| formula | symmetry | case | theory | remark | result |
|---|---|---|---|---|---|
| single-layer WS2 stacked on polar single-layer CuGaP2Se6 | - | (2×2)/(1×1) supercell, lattice mismatch taken up by the polar layer, its dipole and Cu side facing WS2 | optB86b-vdW | not checked against measurements; sensitive to the choice of valence shells | E_b 21.63 meV Å⁻²; van der Waals gap (distance between facing atomic planes) 3.320 Å |
| C | Fd-3m | Mg on C's site next to O on C's site, charge -1, spin 1/2, about Cs symmetry, nucleus: C with 4 C at 1.48 to 1.55 Å, 1.48 Å from the atom with the most spin, mean of 2 alike | HSE | - | principal ¹³C hyperfine coupling constant of smallest magnitude -24.4 MHz; middle principal component of the carbon-13 HFC tensor (ordered by magnitude) -27.4 MHz; principal ¹³C hyperfine coupling constant of largest magnitude -29.1 MHz; core contribution to A_iso(¹³C) 2.91 MHz |
| Ti2AlN | P63/mmc | Ga substituting for Al (Ga_{Al}) | r²SCAN | - | Bader charge on Ga -1.23 e; local magnetic moment on Ga 0 Bohr magnetons; defect relaxation volume -0.7 Å³; minimum Ga-Ti distance 2.81 Å; minimum Ga-Al distance 2.99 Å |
| gaseous Pt(CH3O)2F4 | - | - | PW6B95-D3(BJ)//ωB97X-D3(BJ) | the singlet is spin-contaminated, so the true gap may be twice this; strong spin-orbit coupling is left out | spin-state splitting (singlet minus triplet) 1.2 kJ/mol |
| cubic GaP | - | Si–Te defect pair (Si_{Ga}–Te_{P}), charge +1, spin 1/2, about C3v symmetry, nucleus: Ga with 4 P at 2.35 to 2.37 Å, 3.35 Å from the atom with the most spin, mean of 3 alike | PBEsol on HSE06 geometries | this charge is never the stable one | atomic spin population (Voronoi partitioning) 0.023 electrons |
| H-covered Si0.5Ge0.5(100) surface (2×1, 1 H on each dimer atom) | - | etch step (*Ge)2(*SiH)Ge• + ClF3(g) → (*Ge)2(*SiH)GeF + ClF2(g) (the dangling bond taking F from ClF3), simulation box with 1.22 nm² in-plane area | HSE06-D3(BJ)//r²SCAN+rVV10 | its k-points omit Γ, so the gap may be too wide; one random arrangement of the alloy | calculated gap between the highest occupied and lowest unoccupied levels of the thin slab before reaction, including surface states 1.24 eV; highest occupied level of the slab relative to the vacuum level before reaction -5.15 eV; LUMO level of the slab before the etch step (E_vac = 0) -3.92 eV |
| clean (100) surface of TiN | - | surface Ti atom (bonded to 5 N, and to C of the adsorbate; 0.1 Å above the adsorbate-free surface's top heavy atom; one of 2 alike) beside the adsorbed product of the step InMe2* → InMe* + Me* (earlier: InMe3 dissociates at its bond to Me), areal coverage of 0.86 per square nanometer | PBEsol ΔSCF on r²SCAN+rVV10 geometries | its lab check passed, but had no case like this; the program warned about the relaxation's electronic state; the product may have lower forms | Ti 2p3/2 relative binding energy (substrate line set to zero) 0.29 eV |
| amorphous Si2N2O surface with 1.7 NH2/nm², 3.4 OH/nm² and 3.4 NH/nm² | - | etch step (*N)(*O)2Si(NH2) + HF(g) + HF(g) → (*N)(*O)SiF(NH2) + *OH + HF(g) (HF breaking the Si-O back bond, with a second HF as the proton's relay), Si site with initial bond lengths Si-O 1.63, 1.64 Å and Si-N 1.71, 1.72 Å, breaking the 1.63 Å bond, 1.18 nm² cell | r²SCAN+rVV10 | not checked against measurements; its edge-sharing tetrahedra may be unusually reactive; one patch of a glass that a learned potential made; one site of one small amorphous model; the surface is metastable, as it has a lower form | net energy change from isolated reactants to isolated products -0.43 eV; energy of reaction from infinitely separated reactants to surface-bound products prior to desorption -1.16 eV |
| Ni(tmeda) adsorbed on Si-terminated NiSi2(111) precovered with 15.6 Ni per nm² | - | 1.15 nm² cell, tmeda: tetramethylethylenediamine | optB88-vdW//rev-vdW-DF2 | the same calculation in rev-vdW-DF2 missed its lab check on clean surfaces | reaction energy to form it from solid nickel and gaseous CH4, NH3 and H2 4.09 eV; ΔE_ads relative to the clean surface (positive = weaker adsorption) 0.31 eV |
| α-Ga2O3 (R-3c) with Ta/(Ta+Ga) = 6.25% (2.6×10²¹ cm⁻³) | - | neutral dopants in a periodic supercell, undoped r2SCAN lattice parameters, without SOC | LAK on r²SCAN geometries | not checked against measurements; dopant states pin the Fermi level, so the carrier count is an estimate | ε_F − ε_c 0.712 eV |
| oxygen vacancy with an added hydrogen atom near the interface of monoclinic HfO2(001) deposited on amorphous SiO2 | - | 0.2 Å from interface 1 in m-HfO2 | HSE | one site in one model; the passivant doesn't stay bonded at the defect; the defect moves or rebonds away from this site; includes a wider rearrangement of the stack; its depth differs with its charge; this method missed its lab check | +3/+1 transition energy with respect to the valence-band top of monoclinic HfO2 3.55 eV |
| bare (111) slab of bixbyite-phase In2O3 | - | Cl atom (in Cl4Ta; bonded to Ta, and to In of the surface; Cl-Ta 2.55 Å, Cl-surface In 2.51 Å) of reacted TaCl5 (split into Cl4Ta (on In and O) and Cl (on In)), areal coverage of 0.56 per square nanometer | r²SCAN ΔSCF on r²SCAN+rVV10 geometries | not checked against measurements; other products may be lower | core-level Cl 2p3/2 binding-energy shift relative to Cl bonded to Ta in gaseous TaCl5, a mean over 5 such atoms -1.88 eV; initial-state contribution to the Cl 2p3/2 core-level shift relative to Cl bonded to Ta in gaseous TaCl5, a mean over 5 such atoms -0.73 eV; screening-induced part of the Cl 2p3/2 core-level shift relative to the average of 5 Cl atoms bonded to Ta in free TaCl5 molecules -1.15 eV |